AgSbS2 in Fdd2 by r2SCAN -> E(VB) − E(VB−1) 0.10 eV
Al1 C2 Sn1 V4 in P$\bar{6}$m2 by r2SCAN -> avg. Bader vol. (V) 9.9 Å3, avg. Bader vol. (Al) 17.6 Å3, avg. Bader vol. (Sn) 21.4 Å3, avg. Bader vol. (C) 10.9 Å3
C$_{28}$H$_{22}$Cd$_3$O$_{20}$P$_4$ in P$\bar{1}$ by r2SCAN+rVV10 -> effective mass of electrons 5.60 m₀
Ag2 Al9 Ca3 in Immm by r2SCAN -> Ag 4d PDOS per atom integrated over occupied states 9.7, centre of gravity of the occupied Ag 4d states with respect to the Fermi energy -5.84 eV, Al 3p PDOS per atom integrated over occupied states 2.5, centre of gravity of the occupied Al 3p states with respect to the Fermi energy -3.01 eV